Simulation summary

Q: What does DFT (PBE) give for MgGa4 (space group Immm, No. 71)?
A: The theoretical density is 5.28 g/cc, the energy above the convex hull of competing phases is 39 meV per atom, the cohesive energy (E_coh) is 2.44 eV/atom and the D(EF) is 0.40 per eV per atom.

Q: What does r²SCAN+U give for Cs5Co2F12 (space group P4/m, No. 83)?
A: The theoretical density is 4.27 g/cc and the energy above the convex hull of competing phases is 14 meV per atom.